{"compound": "a-SiO2 with a surface fluorine concentration of 4.1 at./nm²", "system": "etch step (*O)3SiF + CF2(g) → (*O)2SiF-CF2-*O (CF2 inserting into the Si-O back bond), r(Si–F) 1.56 Å, r(Si–O) 1.61, 1.62 and 1.64 Å in the initial state, scission of the 1.62 Å bond, 1.45 nm² cell", "method": "transition-state theory on r²SCAN+rVV10", "remark": "this method missed its lab check on barriers; one patch of a glass that a learned potential made; one site of one small amorphous model; the surface is metastable, as it has a lower form", "log₁₀[r(1 Torr, 25 °C)/s⁻¹] for reaction from the gas phase (r per free site)": -5.0, "log₁₀[r(1 Torr, 250 °C)/s⁻¹] for reaction from the gas phase (r per free site)": -2.5, "log₁₀[r(1 Torr, 600 °C)/s⁻¹] for reaction from the gas phase (r per free site)": -1.0, "log10 k (k in s⁻¹, reaction from the adsorbed state, 25 °C)": 0.4, "log10 k (k in s⁻¹, reaction from the adsorbed state, 250 °C)": 4.9, "log10 k (k in s⁻¹, reaction from the adsorbed state, 600 °C)": 7.3}
{"compound": "H/Ge(110) at a coverage of one H on every top-layer Ge atom", "system": "etch step (*Ge)(*GeH)Ge(OH)2 + H2O(g) → (*Ge)Ge(OH)3 + *GeH2 (H2O breaking the Ge-Ge chain bond; once the site has reacted with 1 H2O), simulation cell of 1.36 nm²", "method": "transition-state theory on RPBE//r²SCAN+rVV10", "remark": "r2SCAN+rVV10 missed its lab check on barriers", "log₁₀[r(1 Torr, 25 °C)/s⁻¹] for reaction from the gas phase (r per free site)": -26.6, "log₁₀[r(1 Torr, 250 °C)/s⁻¹] for reaction from the gas phase (r per free site)": -14.2, "log₁₀[r(1 Torr, 600 °C)/s⁻¹] for reaction from the gas phase (r per free site)": -7.5, "log10 k (k in s⁻¹, reaction from the adsorbed state, 25 °C)": -18.3}
{"compound": "otherwise Cl-covered Si(001)-2×1", "system": "reaction GeH3SiH3(g) → GeH3* + SiH3* (dissociative adsorption) at the two atoms of one dimer (bare Si and bare Si), 2.36 nm² cell", "method": "transition-state theory on RPBE//r²SCAN+rVV10", "remark": "r2SCAN+rVV10 missed its lab check on barriers; a lower path may exist", "log10 of the pseudo-first-order rate constant (s⁻¹) for reaction of a free site with the gas at 1 Torr and 400 °C": -7.8, "log10 of the pseudo-first-order rate constant (s⁻¹) for reaction of a free site with the gas at 1 Torr and 600 °C": -5.6, "log10 of the pseudo-first-order rate constant (s⁻¹) for reaction of a free site with the gas at 1 Torr and 800 °C": -4.1, "log10 of the pseudo-first-order rate constant (s⁻¹) for reaction of a free site with the gas at 1 Torr and 1000 °C": -3.1}
{"compound": "monoclinic HfO2(-111) with hydroxyl coverages of 2.3 OH/nm² (terminal) and 2.3 OH/nm² (bridging)", "system": "reaction Co(CO)3(NO) → Co(CO)2(NO)* + CO (neutral ligand's displacement), A = 1.31 nm² per surface cell", "method": "transition-state theory on r²SCAN+rVV10", "remark": "not checked against measurements; a higher saddle may lie on the way; the products lie above the transition state", "log10 of the gas-surface reaction rate in s⁻¹ per free site at a reactant gas pressure of 1 Torr and 100 °C": -2.2, "log10 of the gas-surface reaction rate in s⁻¹ per free site at a reactant gas pressure of 1 Torr and 200 °C": -1.6, "log10 of the gas-surface reaction rate in s⁻¹ per free site at a reactant gas pressure of 1 Torr and 300 °C": -1.2, "log10 of the gas-surface reaction rate in s⁻¹ per free site at a reactant gas pressure of 1 Torr and 400 °C": -0.9}
{"compound": "α-AlF3(01-12) with one added AlF3 unit", "system": "ligand transfer F* + Zn(CH3)2 → CH3* + ZnF(CH3), which hands CH3 to the added Al atom (originally bonded to 5 F), 1.92 nm² cell", "method": "transition-state theory on rev-vdW-DF2//r²SCAN+rVV10", "remark": "r2SCAN+rVV10 missed its lab check on barriers; the products lie above the transition state", "log10 of the rate of passing over the activation barrier in s⁻¹ per available site, gas reactant at 1 Torr, 150 °C": -5.4, "log10 of the rate of passing over the activation barrier in s⁻¹ per available site, gas reactant at 1 Torr, 250 °C": -4.0, "log10 of the rate of passing over the activation barrier in s⁻¹ per available site, gas reactant at 1 Torr, 350 °C": -3.1, "log10 of the surface reaction rate constant in s⁻¹ at 150 °C, from the adsorbed state": -0.2, "log10 of the surface reaction rate constant in s⁻¹ at 250 °C, from the adsorbed state": 2.5, "log10 of the surface reaction rate constant in s⁻¹ at 350 °C, from the adsorbed state": 4.3}
{"compound": "chlorine-passivated Si0.5Ge0.5(100)-2×1 surface with a single Cl bonded to every dimer atom", "system": "etch step (*Ge)(*Si)SiCl2 + HCl(g) → (*Ge)SiCl3 + *SiH (HCl breaking the Si-Si back bond; once the site has reacted with 1 HCl), simulation cell of 1.22 nm²", "method": "transition-state theory on r²SCAN+rVV10", "remark": "this method missed its lab check on barriers; includes the strain of a crowded layer; one random arrangement of the alloy; other bonds change too", "log₁₀[r(1 Torr, 25 °C)/s⁻¹] for reaction from the gas phase (r per free site)": -22.0, "log₁₀[r(1 Torr, 250 °C)/s⁻¹] for reaction from the gas phase (r per free site)": -11.5, "log₁₀[r(1 Torr, 600 °C)/s⁻¹] for reaction from the gas phase (r per free site)": -5.7, "log10 k (k in s⁻¹, reaction from the adsorbed state, 25 °C)": -16.1, "log10 k (k in s⁻¹, reaction from the adsorbed state, 250 °C)": -4.6}
{"compound": "hydroxylated rutile-SnO2(110) carrying 4.7 terminal OH nm⁻² and 4.7 bridging OH nm⁻²", "system": "reaction O-SnMe3* + H2O → O-SnMe2(OH)* + CH4 (co-reactant's ligand exchange; following O-H* + SnMe4 → O-SnMe3* + CH4; the grafted Sn is bonded to one O of the surface), A = 1.29 nm² per surface cell", "method": "transition-state theory on RPBE//r²SCAN+rVV10", "remark": "r2SCAN+rVV10 missed its lab check on barriers; other bonds change too; sensitive to the slab's thickness", "log10 of the gas-surface reaction rate in s⁻¹ per free site at a reactant gas pressure of 1 Torr and 100 °C": -15.7, "log10 of the gas-surface reaction rate in s⁻¹ per free site at a reactant gas pressure of 1 Torr and 200 °C": -12.2, "log10 of the gas-surface reaction rate in s⁻¹ per free site at a reactant gas pressure of 1 Torr and 300 °C": -9.8, "log10 of the gas-surface reaction rate in s⁻¹ per free site at a reactant gas pressure of 1 Torr and 400 °C": -8.2, "log10 of the surface reaction rate constant in s⁻¹, starting from the adsorbed state, at 100 °C": -7.6, "log10 of the surface reaction rate constant in s⁻¹, starting from the adsorbed state, at 200 °C": -3.5}
{"compound": "otherwise H-terminated diamond (111) surface", "system": "reaction NH3(g) → NH2* + H* (dissociative adsorption) at two neighbouring top atoms (bare C and bare C), A = 0.88 nm² per surface cell", "method": "transition-state theory on ωB97M-V//r²SCAN+rVV10", "remark": "r2SCAN+rVV10 missed its lab check on barriers; a spin crossing wasn't calculated; a structure isn't fully relaxed; its electronic state is in doubt", "log10 of the gas-surface reaction rate in s⁻¹ per free site at a reactant gas pressure of 1 Torr and 700 °C": 1.4, "log10 of the gas-surface reaction rate in s⁻¹ per free site at a reactant gas pressure of 1 Torr and 900 °C": 1.9, "log10 of the gas-surface reaction rate in s⁻¹ per free site at a reactant gas pressure of 1 Torr and 1100 °C": 2.2}
{"compound": "β-phase ZrF4(100)", "system": "ligand transfer F* + B(CH3)3 → CH3* + BF(CH3)2, which hands CH3 to a top Zr atom (originally bonded to 6 F), surface area of 1.54 nm² per cell", "method": "transition-state theory on ωB97M-V//r²SCAN+rVV10", "remark": "r2SCAN+rVV10 missed its lab check on barriers; a lower path may exist; the products lie above the transition state", "log10 of the rate of passing over the activation barrier in s⁻¹ per available site, gas reactant at 1 Torr, 150 °C": -3.2, "log10 of the rate of passing over the activation barrier in s⁻¹ per available site, gas reactant at 1 Torr, 250 °C": -2.7, "log10 of the rate of passing over the activation barrier in s⁻¹ per available site, gas reactant at 1 Torr, 350 °C": -2.4, "log10 of the surface reaction rate constant in s⁻¹ at 150 °C, from the adsorbed state": 5.0, "log10 of the surface reaction rate constant in s⁻¹ at 250 °C, from the adsorbed state": 6.1, "log10 of the surface reaction rate constant in s⁻¹ at 350 °C, from the adsorbed state": 6.8}
{"compound": "HfF4(100) slab", "system": "ligand transfer F* + TiCl4 → Cl* + TiFCl3, which hands Cl to a top Hf atom (originally bonded to 6 F; already with 2 Cl in place of as many F), surface area of 1.52 nm² per cell", "method": "transition-state theory on rev-vdW-DF2//r²SCAN+rVV10", "remark": "r2SCAN+rVV10 missed its lab check on barriers; a higher saddle may lie on the way; other bonds change too; the barrier may be largely the molecule's release from another site; the products lie above the transition state; the saddle may be that of another motion", "log10 of the rate of passing over the activation barrier in s⁻¹ per available site, gas reactant at 1 Torr, 150 °C": -2.2, "log10 of the rate of passing over the activation barrier in s⁻¹ per available site, gas reactant at 1 Torr, 250 °C": -1.8, "log10 of the rate of passing over the activation barrier in s⁻¹ per available site, gas reactant at 1 Torr, 350 °C": -1.6, "log10 of the surface reaction rate constant in s⁻¹ at 150 °C, from the adsorbed state": 5.4, "log10 of the surface reaction rate constant in s⁻¹ at 250 °C, from the adsorbed state": 6.8, "log10 of the surface reaction rate constant in s⁻¹ at 350 °C, from the adsorbed state": 7.7}
{"compound": "clean GaAs(110)", "system": "reaction CCl4(g) → CCl3* + Cl* (dissociative adsorption; CCl3 goes to the As atom and Cl to the Ga atom) at two bonded surface atoms (bare Ga and bare As), 1.35 nm² cell", "method": "transition-state theory on r²SCAN+rVV10", "remark": "this method missed its lab check on barriers", "log10 of the gas-surface reaction rate in s⁻¹ per free site at a reactant gas pressure of 1 Torr and 400 °C": 2.3, "log10 of the gas-surface reaction rate in s⁻¹ per free site at a reactant gas pressure of 1 Torr and 550 °C": 2.4, "log10 of the gas-surface reaction rate in s⁻¹ per free site at a reactant gas pressure of 1 Torr and 700 °C": 2.5, "log10 of the surface reaction rate constant in s⁻¹, starting from the adsorbed state, at 400 °C": 9.8, "log10 of the surface reaction rate constant in s⁻¹, starting from the adsorbed state, at 550 °C": 10.4, "log10 of the surface reaction rate constant in s⁻¹, starting from the adsorbed state, at 700 °C": 10.8}
{"compound": "bare InN(11-20)", "system": "reaction NH3(g) → NH2* + H* (dissociative adsorption; NH2 goes to the In atom and H to the N atom) at two bonded surface atoms (bare In and bare N), A = 1.40 nm² per surface cell", "method": "transition-state theory on RPBE//r²SCAN+rVV10", "remark": "r2SCAN+rVV10 missed its lab check on barriers", "log10 of the gas-surface reaction rate in s⁻¹ per free site at a reactant gas pressure of 1 Torr and 400 °C": 0.9, "log10 of the gas-surface reaction rate in s⁻¹ per free site at a reactant gas pressure of 1 Torr and 550 °C": 1.3, "log10 of the gas-surface reaction rate in s⁻¹ per free site at a reactant gas pressure of 1 Torr and 700 °C": 1.5, "log10 of the surface reaction rate constant in s⁻¹, starting from the adsorbed state, at 400 °C": 5.7, "log10 of the surface reaction rate constant in s⁻¹, starting from the adsorbed state, at 550 °C": 7.2, "log10 of the surface reaction rate constant in s⁻¹, starting from the adsorbed state, at 700 °C": 8.1}
{"compound": "hydroxylated cubic bixbyite In2O3(111) with 3.4 bridging OH groups per nm²", "system": "reaction O-Ga(NMe2)2* + H2O → O-Ga(NMe2)(OH)* + HNMe2 (co-reactant's ligand exchange; following O-H* + Ga(NMe2)3 → O-Ga(NMe2)2* + HNMe2; the grafted Ga is bonded to two O of the surface), A = 1.78 nm² per surface cell", "method": "transition-state theory on HSE06-D3(BJ)//r²SCAN+rVV10", "remark": "r2SCAN+rVV10 missed its lab check on barriers; a higher saddle may lie on the way; the barrier may be largely the molecule's release from another site", "log10 of the gas-surface reaction rate in s⁻¹ per free site at a reactant gas pressure of 1 Torr and 300 °C": -1.0, "log10 of the gas-surface reaction rate in s⁻¹ per free site at a reactant gas pressure of 1 Torr and 400 °C": -0.5, "log10 of the surface reaction rate constant in s⁻¹, starting from the adsorbed state, at 100 °C": -7.0, "log10 of the surface reaction rate constant in s⁻¹, starting from the adsorbed state, at 200 °C": -2.7, "log10 of the surface reaction rate constant in s⁻¹, starting from the adsorbed state, at 300 °C": 0.1, "log10 of the surface reaction rate constant in s⁻¹, starting from the adsorbed state, at 400 °C": 2.1}
{"compound": "five-coordinate site of GaF3(01-12)", "system": "ligand transfer F* + HBr → Br* + HF, which hands Br to a top Ga atom (originally bonded to 5 F), surface area of 2.01 nm² per cell", "method": "transition-state theory on r²SCAN+rVV10", "remark": "this method missed its lab check on barriers; a higher saddle may lie on the way; a lower path may exist; the products lie above the transition state; the saddle covers only a later part of the step", "log10 of the rate of passing over the activation barrier in s⁻¹ per available site, gas reactant at 1 Torr, 350 °C": 4.5, "log10 of the rate constant for crossing the barrier from the initial state, in s⁻¹, at 150 °C": 2.7, "log10 of the rate constant for crossing the barrier from the initial state, in s⁻¹, at 250 °C": 4.8, "log10 of the rate constant for crossing the barrier from the initial state, in s⁻¹, at 350 °C": 6.2}
{"compound": "amorphous Si3N4 with NH2 and NH surface densities of 4.3 and 4.3 nm⁻²", "system": "etch step (*N)SiF3 + HF(g) → *NH + SiF4(g) (HF breaking the last Si-N back bond, with a neighbouring group of the surface as the proton's relay; once the site has reacted with 2 HF), Si site with initial Si-F bond lengths of 1.58, 1.58 and 1.58 Å and Si-N of 1.67 Å, cleavage of the 1.67 Å bond, 1.16 nm² surface cell", "method": "transition-state theory on r²SCAN+rVV10", "remark": "this method missed its lab check on barriers; a higher saddle may lie on the way; its edge-sharing tetrahedra may be unusually reactive; one patch of a glass that a learned potential made; one site of one small amorphous model; the surface is metastable, as it has a lower form", "log₁₀[r(1 Torr, 250 °C)/s⁻¹] for reaction from the gas phase (r per free site)": -11.9, "log₁₀[r(1 Torr, 600 °C)/s⁻¹] for reaction from the gas phase (r per free site)": -6.1, "log₁₀(k / 1 s⁻¹), barrier crossing from an intermediate, T = 25 °C": -28.0, "log₁₀(k / 1 s⁻¹), barrier crossing from an intermediate, T = 250 °C": -10.3, "log₁₀(k / 1 s⁻¹), barrier crossing from an intermediate, T = 600 °C": -0.9}
{"compound": "bare AlN (11-20) surface", "system": "reaction AsH3(g) → AsH2* + H* (dissociative adsorption; AsH2 goes to the Al atom and H to the N atom) at two bonded surface atoms (bare Al and bare N), in-plane supercell area of 1.07 nm²", "method": "transition-state theory on r²SCAN+rVV10", "remark": "this method missed its lab check on barriers; a higher saddle may lie on the way", "log10 of the pseudo-first-order rate constant (s⁻¹) for reaction of a free site with the gas at 1 Torr and 1100 °C": 2.6, "log10 of the pseudo-first-order rate constant (s⁻¹) for reaction of a free site with the gas at 1 Torr and 1350 °C": 2.8, "log10 of the pseudo-first-order rate constant (s⁻¹) for reaction of a free site with the gas at 1 Torr and 1600 °C": 2.9, "base-10 logarithm of the forward reaction rate constant (s⁻¹) from the adsorbed complex at 1100 °C": 9.8, "base-10 logarithm of the forward reaction rate constant (s⁻¹) from the adsorbed complex at 1350 °C": 10.3, "base-10 logarithm of the forward reaction rate constant (s⁻¹) from the adsorbed complex at 1600 °C": 10.7}